At the r2SCAN + SOC level, Co1 Rh2 Sc4 Zn1 (space group R3̄m) shows a local orbital moment on Co with [0.50 1 0.20] as the spin quantisation axis of 0.048 Bohr magnetons and a local orbital moment on Rh with [0.50 1 0.20] as the spin quantisation axis of 0.004 Bohr magnetons.

According to r2SCAN + SOC, Ca1 Co5 Zn7 (space group Imm2) has an orbital moment μ_L of Ca for spins parallel to the c axis of -0.004 Bohr magnetons and a μ_orb of Ca (spins ∥ b) of -0.002 Bohr magnetons.

According to r2SCAN + SOC, Mn1 Pd1 Ti4 (space group P4/mmm) has an orbital moment μ_L of Mn for spins parallel to the c axis of 0.012 Bohr magnetons and a Mn orbital moment for magnetization along the a axis of 0.011 Bohr magnetons.

At the r²SCAN level, Ir2 La3 Mg1 (space group Ibam) shows an Ir-site V_zz of -21.8 ×10²¹ V/m² and an Ir quadrupolar asymmetry parameter η_Q of 0.79.

At the r²SCAN level, Li2PO2N (space group Cmc21) (remark: signs depend on the cell's orientation) shows an electronic part of the linear electro-optic coefficient r33 of -0.16 pm/V.

According to r²SCAN, Ag9 Au4 La11 (space group Cmmm) has an Au-site V_zz of 18.3 ×10²¹ V/m², an Au quadrupolar asymmetry parameter η_Q of 0.32, an Au quadrupolar coupling constant C_Q (absolute value) of 242 MHz and a highest nuclear quadrupole resonance frequency of gold of 123 MHz.

At the HSE level, Ag1 Nb4 P2 S20 (space group C2/c) shows a theoretical E_gap of 0.33 eV.

At the r2SCAN + SOC level, D023 MnPd3 (space group I4/mmm) shows a MAE per unit volume of 0.64 MJ/m³ and a magnetic anisotropy energy (MAE) of 0.24 meV per magnetic atom.

According to r2SCAN+rVV10, Cs2KU2S7 (space group Cmcm) has an average volume per atom of 30.7 Å³ per atom.

At the r²SCAN level, glassy iron-zirconium-silicon (77 at.% Fe, 11 at.% Zr and 12 at.% Si) (remark: a learned potential made the glass; the density missed its lab check) shows a Young's modulus of elasticity of 118.766 GPa, a mean coordination by solid-angle shells of 12.375 and a mean bond length by solid-angle shells of 2.648 Å.

At the r2SCAN+rVV10 level, H1 I1 O3 (space group P2₁2₁2₁) (at 300 K) shows a percentage share of four-phonon interactions in the scattering of heat-conducting phonons of 7 and a 100 × κ_C/(κ_P + κ_C) of 12.

At the r²SCAN level, Au1 Sn1 Sr2 (space group P2₁/m) shows an Au-site V_zz of 36.5 ×10²¹ V/m², an Au quadrupolar asymmetry parameter η_Q of 0.76, an Au quadrupolar coupling constant C_Q (absolute value) of 483 MHz and a highest nuclear quadrupole resonance frequency of gold of 263 MHz.

According to r2SCAN+rVV10, I41/amd YSi2(001) on Fd-3m La2Sn2O7(100) (remark: this method failed a lab check: work of separation) has a work of separation of 1.60 J/m².

At the r²SCAN level, Au1 Ba1 F4 (space group I4/mcm) shows an Au quadrupolar coupling constant C_Q (absolute value) of 36.7 MHz and a highest nuclear quadrupole resonance frequency of gold of 18.7 MHz.

At the r²SCAN level, Ga4 Ir1 Rh2 Y1 (space group R3̄m) shows an Ir quadrupolar coupling constant C_Q (absolute value) of 52.4 MHz and a highest nuclear quadrupole resonance frequency of iridium of 26.2 MHz.

According to r²SCAN, In2 La1 Mg2 Sr2 (space group R3̄m) has a La quadrupolar coupling constant C_Q (absolute value) of 2.96 MHz, a highest nuclear quadrupole resonance frequency of lanthanum of 0.635 MHz, a Mg-site V_zz of 2.22 ×10²¹ V/m², a Mg quadrupolar asymmetry parameter η_Q of 0.00, a Mg quadrupolar coupling constant C_Q (absolute value) of 10.7 MHz and a highest nuclear quadrupole resonance frequency of magnesium of 3.21 MHz.

At the r2SCAN + SOC level, Zr2CoNi3Si4 (space group P-4m2) shows a Co orbital moment for magnetization along the a axis of 0.037 Bohr magnetons.

At the r²SCAN level, Cr1 Cu5 Pt6 (space group Immm) shows a Cr quadrupolar asymmetry parameter η_Q of 0.52, a Cr quadrupolar coupling constant C_Q (absolute value) of 0.748 MHz and a highest nuclear quadrupole resonance frequency of chromium of 0.391 MHz.

According to HSE06 + SOC, holes in the valence band of CsNa₃P₄O₁₂·4H₂O (space group Imm2) (remark: The holes are so heavy that they may hop rather than move in bands, which the calculation assumes) has a S (600 K, doping 1e+18 cm⁻³) of 786 uV/K, a S (600 K, doping 1e+19 cm⁻³) of 587 uV/K, a S (600 K, doping 1e+20 cm⁻³) of 388 uV/K and a S (600 K, doping 1e+21 cm⁻³) of 184 uV/K.

According to r2SCAN + SOC, Gd1 K1 Na1 O5 Ta1 (space group P4/nmm) has an orbital moment μ_L of Gd for spins parallel to the c axis of 0.016 Bohr magnetons and a Gd orbital moment for magnetization along the a axis of 0.017 Bohr magnetons.

According to r2SCAN+rVV10, a tetragonal Sr₂Nb₅O₉ (001)/cubic SiC₂N₄ (100) junction has a potential step due to the interface dipole of -2.04 eV.

According to r2SCAN+U, Co1 Eu1 F6 (space group P1̄) has a m_e* (DOS) of 18 m₀, an effective density of states in the conduction band at room temperature of 1.9e+21 cm^-3, a separation between the lowest conduction band and the next one of the same spin of 0.89 eV, a hole mass of 31 m₀, a valence-band density-of-states effective mass of 17 m₀ and an effective density of states for holes at room temperature of 1.8e+21 cm^-3.

According to r2SCAN+U shifted to the HSE06 gap, Ce1 Cl1 F2 (space group Cmcm) has a n(0) of 1.66, an ε_∞ of 2.75, a refractive index at 589 nm of 1.67, a long-wavelength birefringence of 0.080, an optical birefringence at 589 nm of 0.086 and a V_d of 70.

According to r²SCAN, Al1 Ba3 O4 (space group Pnma) has an average volume per atom of 19.6 Å³ per atom.

According to HSE06 with a spin-orbit shift, a bilayer with Bi₂Te₂Se on top of SnSe₂ has a theoretical E_g(SnSe₂) of 1.452 eV and a theoretical E_g(Bi₂Te₂Se) of 0.506 eV.

According to HSE06 + SOC, HgCdSe2 (space group P3m1) has a number density of carriers of each sign without doping at room temperature of 2.3e+14 cm^-3 and a number density of carriers of each sign without doping at 600 K of 7.9e+16 cm^-3.

According to r2SCAN + SOC, Cu1 Fe4 Pt5 (space group P4/mmm) has a Cu orbital moment for magnetization along the a axis of -0.012 Bohr magnetons.

At the HSE level, F on Se's site in 3R-MoSeS (space group R3m) shows a (+/0) CTL above the VBM of 0.56 eV, a (+/0) CTL below the CBM of 0.81 eV, a (0/-) CTL above the VBM of 1.24 eV and a (0/-) CTL below the CBM of 0.13 eV.

According to r2SCAN+U, orthorhombic VO(SO₄) (at 600 K) has a percentage share of four-phonon interactions in the scattering of heat-conducting phonons of 21 and a 100 × κ_C/(κ_P + κ_C) of 25.

According to r2SCAN + SOC, Fe1 Ni6 Sb1 (space group P6̄m2) has a MAE per unit volume of 0.044 MJ/m³ and a magnetic anisotropy energy (MAE) of 0.0064 meV per magnetic atom.

According to r²SCAN, Bi1 Ca1 O3 (space group R3) has a Ca RMS displacement per axis at 298 K of 0.085 angstrom, a Bi RMS displacement per axis at 298 K of 0.071 angstrom and an O RMS displacement per axis at 298 K of 0.095 angstrom.

According to r2SCAN+rVV10 with HSE06 band edges, orthorhombic CaBr₂ (110) on cubic SiC₂N₄ (110) has a valence band discontinuity ΔE_v (positive if higher in CaBr₂) of -0.64 eV and a conduction band discontinuity ΔE_c (positive if higher in CaBr₂) of -0.32 eV.